Task: estimate the WC result for a slab cut parallel to the (10-10) plane of vanadium monophosphide (thickness ≈ 8 Å, S substituted for the outermost P) (remark: doubtful).
Answer: magnetic moment per atom 0.10 μB/atom

Task: estimate the DFT-PBE result for monoclinic Mn₂P₂S₃Te₃ [Cm].
Answer: magnetic moment per atom 0.91 μB/atom

Task: estimate the DFT-PBE result for tetragonal MnFePtNi₉ [P4mm].
Answer: magnetic moment per atom 1.02 μB/atom

Task: estimate the DFT-r2SCAN result for a (100)-oriented D022 VPt₃ surface (film 7.7 angstroms in thickness).
Answer: magnetic moment per atom 0.29 μB/atom